DFT results

According to DD-r2SCAN, Tc substituting for Ga in zinc blende gallium phosphide (space group F-43m, No. 216) (total magnetic moment 0 μB for q = 0 and 1 μB for q = -1) has an ε(−/0) − Ev of 1.73 eV and an Ec − ε(−/0) of 0.63 eV. At the G₀W₀@r2SCAN + r2SCAN relaxation energies level, B substituting for O in cubic scandium oxide (space group Ia-3, No. 206) (remark: an unsure finite-size correction; the host's gap may be too narrow; the carriers probably lie mostly on the host's atoms; not converged with the cell's size; not checked against measurements) shows an ε(3+/5+) − Ev of 2.99 eV. At the r2SCAN+rVV10 level, Zn on Ge's site in free-standing monolayer GeSe (puckered) (remark: such values missed their lab check) shows an ε(−/0) − Ev of 1.62 eV, an Ec − ε(−/0) of -0.01 eV and a (0/-1) charge transition level relative to the vacuum level of -3.37 eV. At the r2SCAN meta-GGA level, a missing O atom neighboring a missing O atom in monoclinic hafnium oxide (lowest formation energy configuration for each q) (remark: its two charges lie on unlike sites or axes; not checked against measurements) shows an ε(0/+) − Ev of 3.40 eV, a linear pressure coefficient of ε(+1/0) − E_VBM of 6 meV/GPa and a ∂(E_CBM − ε(+1/0))/∂P of -1 meV/GPa. According to r2SCAN with HSE06 band edges, N substituting for O in bixbyite indium oxide (space group Ia-3, No. 206) (remark: the host's gap may be too narrow; this method missed its lab check) has an ε(2+/3+) − Ev of 1.12 eV, an Ec − ε(2+/3+) of 1.48 eV, an ε(−/0) − Ev of 2.04 eV and an Ec − ε(−/0) of 0.57 eV. According to dielectric-dependent range-separated hybrid r2SCAN, S vacancy (V_S) in an unsupported 1T-ZrS₂ monolayer (remark: a shallow level, mostly set by the cell's size; depends on the cell's size; such values missed their lab check) has an ε(+/2+) − Ev of 1.90 eV, an Ec − ε(+/2+) of 0.96 eV, a (+2/+1) charge transition level relative to the vacuum level of -5.61 eV, an ε(0/+) − Ev of 2.21 eV, an Ec − ε(0/+) of 0.65 eV and a (+1/0) charge transition level relative to the vacuum level of -5.29 eV. At the HSE06 hybrid DFT level, C substituting for Se in free-standing monolayer 2H-MoSe₂ (remark: the defect holds the carrier little better than the perfect sheet does; such values missed their lab check) shows an ε(2−/−) − Ev of 2.39 eV, an Ec − ε(2−/−) of -0.41 eV and a (-1/-2) charge transition level relative to the vacuum level of -3.33 eV. At the r2SCAN+rVV10+SOC level, the in-layer Mo interstitial defect in free-standing ML 2H-MoTe₂ (remark: such values missed their lab check) shows an ε(−/0) − Ev of 1.00 eV, an Ec − ε(−/0) of 0.04 eV, a (0/-1) charge transition level relative to the vacuum level of -3.95 eV, an ε(2−/−) − Ev of 1.52 eV, an Ec − ε(2−/−) of -0.49 eV and a (-1/-2) charge transition level relative to the vacuum level of -3.42 eV.